First-principles data

r2SCAN run on amorphous InGaZnO4 (cooled at 3 K/ps), Zn atom (bonded to 5 O at 1.97 to 2.13 Å), defect-free, quenched sample 4 (remark: such values missed their lab check; a learned potential made the glass; the sign means little, as η is near 1) finished: electric quadrupole interaction constant C_Q(⁶⁷Zn) = 13.7 MHz, EFG tensor asymmetry = 1